Simulation summary

ωB97M-V/SMD//B3LYP-D4 with no outer waters run on [Nb(C6H4O2)(C6H5O2)(OH)2(H2O)](aq), distorted octahedral, singlet, ligand bound by 3 phenolic O, protonated at phenolic O; ligand, in any protonation state: catecholate finished: lowest Wiberg bond order from Nb to the ligand's phenolic O = 0.67, highest Wiberg bond order from Nb to the ligand's phenolic O = 0.85, smallest Wiberg bond order among the Nb–OH bonds = 0.92, max Wiberg BO for Nb–hydroxo bonds = 0.95, Nb–OH₂ bond order (Wiberg) = 0.25